First-principles data

crystal & space group & case & theory & result \\
\hline
trigonal SnAs$_{4}$Se$_{7}$ & P$\bar{3}$m1 & - & rVV10 & modulus of rigidity (Hill average) 26.75 GPa; aggregate Young's modulus Y (VRH) 66.70 GPa; elastic stiffness coefficient c$_{11}$ 98.53 GPa; elastic stiffness coefficient c$_{12}$ 27.30 GPa; elastic stiffness coefficient c$_{13}$ 27.90 GPa; elastic stiffness coefficient c$_{33}$ 51.06 GPa \\
orthorhombic BeCdZn$_{2}$Se$_{4}$ & Pmm2 & - & r2SCAN & calculated minimum vertical band gap 1.908 eV \\
monoclinic GaScGe$_{2}$O$_{7}$ & C2 & - & HSE06+BSE & BSE refractive index at 589 nm 2.022 \\
tetragonal RbCuS & I4/mmm & relaxed from I$\bar{4}$m2 & MS-PBEl & formation energy -0.71 eV atom⁻¹ \\
Ca2IrSi & Amm2 & - & rev-vdW-DF2 & formation energy -0.53 eV atom⁻¹ \\
orthorhombic AgHg$_{2}$InSe$_{2}$S$_{2}$ & Fmm2 & - & BEEF-vdW & maximum zone-centre phonon frequency ω$_{max}$ of the modelled cell 264.2 cm⁻¹ \\
Pd5Sn & R32 & - & optB88-vdW & formation energy -0.31 eV atom⁻¹ \\
Mg2SeTe & I-42d & -1.2% biaxial strain in the (001) plane & PBEsol & minimum optical phonon frequency ω$_{min}$ at the Γ point (imaginary modes negative) 56.31 cm⁻¹; average high-frequency dielectric constant 5.279; mean long-wavelength refractive index 2.297; birefringence (n$_{e}$ − n$_{o}$) 0.011 \\
GeHfO3 & R3m & - & r2SCAN & directional harmonic mean hole mass ⟨1/m$_{h}$*⟩⁻¹ 1.521 m₀ \\
tetragonal Ga$_{3}$P$_{2}$Sb & I$\bar{4}$m2 & under 1.5 GPa pressure & r2SCAN & volumetric strain -1.923 % \\
tetragonal Sr$_{2}$GaAuN & P4/mmm & - & PET-OMat-S (machine-learned potential) & formation energy -0.49 eV atom⁻¹ \\
hexagonal YZn$_{3}$As$_{3}$ & P6$_{3}$/mmc & - & HSE06 & calculated minimum vertical band gap 1.368 eV \\